Calculated properties

According to r²SCAN+rVV10, a free-standing fluorite (Fm-3m) CeO₂(111) slab with 6 cation layers (dopants in the surface cation layer: 1 Zr for Ce in a bare 1×2 cell of 102 Å²) (remark: this method missed its lab check) has a segregation energy from the film's middle (negative if favorable) of 0.147 eV per Zr.